DFT results

crystal; case; method; remark; ¹⁷O quadrupolar coupling constant C_Q [MHz]
low-density amorphous structure of InGaZnO4 at 5.53 grams per cubic centimetre; O atom (bonded to 3 In and 1 Zn at 2.02 to 2.19 Å), defect-free quenched configuration #2; HSE06 on r²SCAN geometries; "such values missed their lab check; a learned potential made the glass"; -2.40